First-principles data

When the reaction NH3* + Cl* → NH2* + HCl* on Mo/Si-terminated tetragonal MoSi2(110) is calculated with RPBE//rev-vdW-DF2, the Ea relative to separately adsorbed reactants is 1.67 eV.